Calculated properties

formula, symmetry, method, remark, ΔH_mix relative to Li3PSe4 (Pmn21) and Li3PTe4 (Pmn21) [meV per atom]
ordered Li3PTe3.5Se0.5, Pm, HSE06, doubtful: it includes the strain energy of another functional's geometry, 1.129